Computed values

- cobalt at the coincidence-lattice interface of ruthenium (0001) with the nitrogen-terminated (111) face of TiN, lowest-energy site, one solute atom per 1.01 nm², 16:13 surface unit cell match, twist angle 13.9°, TiN strain 0.3% and 0.3%: DFT (r2SCAN) (remark: an idealized interface, with no sites tried inside the TiN) shortest Co-N distance from the solute 2.18 Å, shortest Co-Ru distance from the solute 2.65 Å, shortest Co-Ti distance from the solute 2.90 Å, Bader charge of the Co solute 0.57 e, Hirshfeld magnetic moment of the Co solute 2.00 μB, Voronoi volume of the Co solute 12.6 Å³
- N(ads) on CoSi(100) with mixed Co–Si termination and 15.4 Si(ads) per nm² already present, periodic surface cell of 1.17 square nanometres: optB88-vdW//rev-vdW-DF2 (remark: the same calculation in rev-vdW-DF2 missed its lab check on clean surfaces; the surface itself rearranges) formation energy (against NH3(g) and H2(g)) -0.66 eV, change in adsorption energy from the clean surface (positive if weaker) -1.35 eV
- hexafluoroacetylacetone (enol) adsorbed on bare monoclinic WO3(001), molecularly adsorbed at 0.92 per nm²: r2SCAN+rVV10 net Bader charge on the adsorbate 0.01 e, vacuum level shift on adsorption -0.48 eV
- F at the Σ9 (114)[1-10] symmetric tilt grain boundary in bcc Mo, interstitial, 4.75 solute atoms/nm²: DFT (r2SCAN) shortest F-Mo distance 2.14 Å, Bader charge of the F solute -0.81 e, expansion normal to the boundary, relative to the clean one 0.25 Å
- the gas-phase dissociation SbHMe2 → SbHMe + CH3: r2SCAN-D4//ωB97X-D3(BJ) (remark: not checked against measurements) bond dissociation energy at 0 K 2.24 eV
- alpha-aluminium oxide, C_Al–F_O pair, charge 0, C1 symmetry, local vibrational mode: the 2nd highest of 2: PBEsol at r2SCAN's lattice (remark: its lab check passed, but had no case like this; may lie within the host's longitudinal optical band) harmonic wavenumber 882 cm-1
- (Al, H) co-doped anatase TiO2 (1 Al_Ti + 1 H_i in 8 f.u.), lowest-energy arrangement identified, zero stress, space group P1, ideal anatase setting with a ≤ b, monodomain, clamped (constant-strain) response at 0 K: DFT-LDA (remark: the same calculation in r2SCAN+rVV10 missed its lab check) permittivity between fields of ±1 MV/cm (along b) 44.2, polarization induced by 1 MV/cm (along b, in the stiffer sense) 3.82 μC/cm², energy density stored at 1 MV/cm (along b, in the stiffer sense) 1.89 J/cm³, polarization induced by 1 MV/cm (along b, in the softer sense) 3.84 μC/cm², energy density stored at 1 MV/cm (along b, in the softer sense) 1.91 J/cm³
- gas-phase dissociative ionization e⁻ + THF → C4H7O⁺ (SMILES [CH]1CCCO1) + H + 2 e⁻, parent molecule: tetrahydrofuran: ωB97M-V//ωB97X-D3(BJ) thermochemical threshold energy at 0 K 10.04 eV